DFT-r2SCAN run on InPt₂GdSi [P4/nmm] finished: electrons per atom (filled shells, In 5s) = 1.1, band centre from the Fermi level (filled shells, In 5s) = -6.14 eV, electrons per atom (filled shells, In 5p) = 2.2, band centre from the Fermi level (filled shells, In 5p) = -3.43 eV, electrons per atom (filled shells, Si 3p) = 2.9, band centre from the Fermi level (filled shells, Si 3p) = -4.40 eV
DFT-r2SCAN run on Ga₄Zn₂Zr₃ [C2/m] finished: electrons per atom (filled shells, Zr 4d) = 3.3, band centre from the Fermi level (filled shells, Zr 4d) = -2.28 eV, electrons per atom (filled shells, Zn 3d) = 9.9, band centre from the Fermi level (filled shells, Zn 3d) = -7.94 eV, electrons per atom (filled shells, Ga 4s) = 1.1, band centre from the Fermi level (filled shells, Ga 4s) = -7.57 eV
DFT-r2SCAN run on CuAsOSe [P21] finished: electrons per atom (filled shells, O 2p) = 4.7, band centre from the valence band top (filled shells, O 2p) = -5.14 eV, electrons per atom (filled shells, Se 4p) = 4.6, band centre from the valence band top (filled shells, Se 4p) = -3.67 eV
r2SCAN+rVV10 run on IrCdKCl₆ [P312] finished: electrons per atom (filled shells, K 3p) = 6.0, band centre from the valence band top (filled shells, K 3p) = -12.61 eV, electrons per atom (filled shells, Cd 4d) = 10, band centre from the valence band top (filled shells, Cd 4d) = -7.67 eV, electrons per atom (filled shells, Ir 5d) = 7.4, band centre from the valence band top (filled shells, Ir 5d) = -2.12 eV
r2SCAN+rVV10 run on RePb₂F₈ [P-1] finished: electrons per atom (filled shells, F 2p) = 5.6, band centre from the valence band top (filled shells, F 2p) = -4.96 eV
DFT-r2SCAN run on PaNp2S6 [Immm] finished: electrons per atom (filled shells, S 3p) = 4.4, band centre from the Fermi level (filled shells, S 3p) = -3.13 eV
DFT-r2SCAN run on RuNaRbO₃ [C2/c] finished: electrons per atom (filled shells, Rb 4p) = 5.9, band centre from the valence band top (filled shells, Rb 4p) = -11.77 eV, electrons per atom (filled shells, Ru 4d) = 6.1, band centre from the valence band top (filled shells, Ru 4d) = -3.76 eV, electrons per atom (filled shells, O 2p) = 5.0, band centre from the valence band top (filled shells, O 2p) = -4.88 eV
DFT-r2SCAN run on InPdTi₆ [Pm-3] finished: electrons per atom (filled shells, In 5p) = 2.8, band centre from the Fermi level (filled shells, In 5p) = -2.51 eV
DFT-r2SCAN run on Zn₃Rh₂Ba₂ [C2/m] finished: electrons per atom (filled shells, Ba 5p) = 6.0, band centre from the Fermi level (filled shells, Ba 5p) = -13.85 eV, electrons per atom (filled shells, Rh 4d) = 8.9, band centre from the Fermi level (filled shells, Rh 4d) = -1.93 eV, electrons per atom (filled shells, Zn 3d) = 10, band centre from the Fermi level (filled shells, Zn 3d) = -7.21 eV
r2SCAN+rVV10 run on FeVTe4 [Pmn21] finished: electrons per atom (filled shells, Fe 3d) = 6.7, band centre from the Fermi level (filled shells, Fe 3d) = -2.99 eV, electrons per atom (filled shells, V 3d) = 3.9, band centre from the Fermi level (filled shells, V 3d) = -1.87 eV, electrons per atom (filled shells, Te 5s) = 1.9, band centre from the Fermi level (filled shells, Te 5s) = -11.50 eV
DFT-r2SCAN run on Bi₂PdNiSc₂ [Pm] finished: electrons per atom (filled shells, Sc 3d) = 1.8, band centre from the valence band top (filled shells, Sc 3d) = -2.43 eV, electrons per atom (filled shells, Ni 3d) = 9.0, band centre from the valence band top (filled shells, Ni 3d) = -2.26 eV, electrons per atom (filled shells, Pd 4d) = 9.3, band centre from the valence band top (filled shells, Pd 4d) = -4.05 eV
DFT-r2SCAN run on Be₂SrK₂Cl₈ [R-3m] finished: electrons per atom (filled shells, K 3p) = 6.0, band centre from the valence band top (filled shells, K 3p) = -11.47 eV, electrons per atom (filled shells, Cl 3p) = 5.6, band centre from the valence band top (filled shells, Cl 3p) = -1.35 eV
DFT-r2SCAN run on SnSc₂O₂ [I4/mmm] finished: electrons per atom (filled shells, Sc 3d) = 1.3, band centre from the Fermi level (filled shells, Sc 3d) = -4.53 eV, electrons per atom (filled shells, Sn 5s) = 1.6, band centre from the Fermi level (filled shells, Sn 5s) = -6.80 eV, electrons per atom (filled shells, Sn 5p) = 3.0, band centre from the Fermi level (filled shells, Sn 5p) = -1.65 eV
DFT-r2SCAN run on Ca3Mg7Pd4 [C2/m] finished: electrons per atom (filled shells, Pd 4d) = 9.7, band centre from the Fermi level (filled shells, Pd 4d) = -3.13 eV
DFT-r2SCAN run on AgCuMg₂ [P4/mmm] finished: electrons per atom (filled shells, Cu 3d) = 9.9, band centre from the Fermi level (filled shells, Cu 3d) = -3.00 eV, electrons per atom (filled shells, Ag 4d) = 9.9, band centre from the Fermi level (filled shells, Ag 4d) = -5.60 eV
DFT-r2SCAN run on Ca2Ni7AlP3 [I-4m2] finished: electrons per atom (filled shells, Ni 3d) = 8.9, band centre from the Fermi level (filled shells, Ni 3d) = -2.03 eV, electrons per atom (filled shells, Al 3p) = 2.6, band centre from the Fermi level (filled shells, Al 3p) = -4.02 eV, electrons per atom (filled shells, P 3p) = 4.2, band centre from the Fermi level (filled shells, P 3p) = -4.26 eV
DFT-r2SCAN run on SnPd₄MgSc₂ [R-3m] finished: electrons per atom (filled shells, Sc 3d) = 1.8, band centre from the Fermi level (filled shells, Sc 3d) = -2.58 eV, electrons per atom (filled shells, Pd 4d) = 9.4, band centre from the Fermi level (filled shells, Pd 4d) = -3.47 eV, electrons per atom (filled shells, Sn 5s) = 1.4, band centre from the Fermi level (filled shells, Sn 5s) = -8.05 eV
DFT-r2SCAN run on TaHfInO₆ [P-31c] finished: electrons per atom (filled shells, In 5s) = 0.5, band centre from the valence band top (filled shells, In 5s) = -5.01 eV, electrons per atom (filled shells, In 5p) = 0.7, band centre from the valence band top (filled shells, In 5p) = -3.50 eV, electrons per atom (filled shells, Hf 5d) = 1.7, band centre from the valence band top (filled shells, Hf 5d) = -3.04 eV
DFT-r2SCAN run on AlGaLi₂S₄ [I-4] finished: electrons per atom (filled shells, Ga 4s) = 0.9, band centre from the valence band top (filled shells, Ga 4s) = -6.96 eV, electrons per atom (filled shells, Ga 4p) = 1.7, electrons per atom (filled shells, Al 3p) = 1.6, electrons per atom (filled shells, S 3p) = 4.9, band centre from the valence band top (filled shells, S 3p) = -1.66 eV
r2SCAN+rVV10 run on C22H32N4O4 [P-1] finished: electrons per atom (filled shells, C 2p) = 2.8, band centre from the valence band top (filled shells, C 2p) = -5.24 eV, electrons per atom (filled shells, H 1s) = 0.6, band centre from the valence band top (filled shells, H 1s) = -6.00 eV, electrons per atom (filled shells, O 2p) = 4.7, band centre from the valence band top (filled shells, O 2p) = -4.22 eV
r2SCAN+rVV10 run on BiZnSr₂Sb [P2₁/m] finished: electrons per atom (filled shells, Zn 3d) = 10, band centre from the Fermi level (filled shells, Zn 3d) = -7.63 eV, electrons per atom (filled shells, Bi 6s) = 1.8, band centre from the Fermi level (filled shells, Bi 6s) = -10.92 eV, electrons per atom (filled shells, Bi 6p) = 4.7, band centre from the Fermi level (filled shells, Bi 6p) = -2.16 eV
DFT-r2SCAN run on Cs2ZnO2 [P21/c] finished: electrons per atom (filled shells, Cs 5p) = 5.9, band centre from the valence band top (filled shells, Cs 5p) = -8.41 eV, electrons per atom (filled shells, Zn 3d) = 9.9, band centre from the valence band top (filled shells, Zn 3d) = -4.98 eV, electrons per atom (filled shells, O 2p) = 5.4, band centre from the valence band top (filled shells, O 2p) = -1.43 eV
r2SCAN+rVV10 run on Bi₅Pt₂Ba₁₂ [C2/m] finished: electrons per atom (filled shells, Bi 6p) = 4.9, band centre from the Fermi level (filled shells, Bi 6p) = -1.86 eV
DFT-r2SCAN run on Ta3NbS6 [P6322] finished: electrons per atom (filled shells, Ta 5d) = 4.0, electrons per atom (filled shells, Nb 4d) = 4.1, band centre from the valence band top (filled shells, Nb 4d) = -3.34 eV, electrons per atom (filled shells, S 3p) = 4.4, band centre from the valence band top (filled shells, S 3p) = -5.00 eV